DFT results

reduced-density amorphous InGaZnO4 (ρ = 4.75 g cm⁻³), O atom (of a hydroxyl; neighbours In at 2.23 Å (which has 5 O), In at 2.26 Å (5 O), Zn at 2.37 Å (4 O); H at 0.966 Å; 0.97 Å from the defect) at interstitial H (charge +1; as a hydroxyl; nearest metals In at 2.7 Å, In at 2.8 Å, Zn at 2.9 Å, In at 3.2 Å and In at 3.6 Å), broadening width 1 eV, energies corrected to reproduce the experimental peak in ZnO | LAK with a full core hole on r²SCAN geometries (remark: such values missed their lab check; a learned potential made the glass; includes a lasting rearrangement of the glass) | oxygen K-edge photoabsorption onset (defined by σ reaching 0.25 Mb) 532.57 eV | O K-edge XAS intensity-weighted average energy (IWAE, 528–548 eV) 538.67 eV | 1st peak energy in O K-XANES (of 3 peaks) 534.4 eV | energy of the 2nd of 3 maxima in the oxygen K-edge X-ray absorption spectrum 539.0 eV | oxygen K-edge NEXAFS peak position (3rd peak out of 3) 541.3 eV